First-principles data

Calculations on a (1 0 0)-oriented surface of ThZn4 [I4/mmm, tetragonal] (6.3 Å film) with r2SCAN yield a work function φ of 3.99 eV.
Calculations on a (10-10)-oriented surface of La6AlTe2 [P-62m, hexagonal] (22.4 Å film) with PBEsol yield a work function φ of 2.97 eV.
With PBEsol+SOC, we obtain for a (0 1 0)-oriented surface of Cu2NiO3 [Pmmn, orthorhombic] (18.7 Å film) (remark: not the ground state) a work function φ of 4.83 eV.
With v2-sregTM, we obtain for a (10-10)-oriented surface of Hf6Sb2As [P-62m, hexagonal] (19.4 Å film) a work function φ of 4.09 eV.
With LDA, we obtain for a (1 0 0)-oriented surface of Au4InSi [P-1, triclinic] (8.9 Å film) (remark: doubtful: the cells may differ in a second way, such as a distortion that only some of them made, so their differences needn't come from the stated change) a work function φ of 4.90 eV.
Calculations on the (001) surface of Ag8In [I4/mmm] (4.1 Å film) with r2SCAN+SOC (remark: doubtful: the k-mesh, or the interpolation on it, may be too coarse) yield a work function φ of 4.31 eV.
Calculations on the (100) surface of AgCu [P4/nmm] (8.5 Å film) with vdW-DF-C09 yield a work function φ of 4.22 eV.
With HISS, we obtain for the (100) surface of MgLaSn [P4/nmm] (13.8 Å film) a work function φ of 3.46 eV.
Calculations on a (0 0 1)-oriented surface of Sc3GeS2 [Immm, orthorhombic] (11.2 Å film) with r2SCAN yield a work function φ of 2.63 eV.
With PBEsol, we obtain for a (11-20)-oriented surface of Mg2InN [R-3m, rhombohedral] (9.6 Å film) a work function φ of 3.82 eV.
Calculations on a (010)-cut slab of Co2Ge3 (about 10 Å thick, with Al for the outermost Ge) with vdW-DF3-opt1 yield a work function φ of 4.63 eV.
With r2SCAN, we obtain for a (1 0 0)-oriented surface of MoRu4Al3 [I4/mmm, tetragonal] (4.2 Å film) a work function φ of 4.77 eV.
With rMS-RPBEl, we obtain for a (1 1 0)-oriented surface of Ta2MoGa [P4/mmm, tetragonal] (9.4 Å film) a work function φ of 4.77 eV.
With r2SCAN, we obtain for the (10-11) surface of Ti2Au2C [R-3m] (10.5 Å film) a work function φ of 3.78 eV.
Calculations on a (1 0 0)-oriented surface of TaNbC2 [P4/nmm, tetragonal] (6.3 Å film) with PBEsol yield a work function φ of 4.18 eV.
Calculations on a sheet of PtPdTe3S [P3m1] (2 layers) with HSE06+D3(BJ) (remark: doubtful) yield a work function φ of 4.49 eV.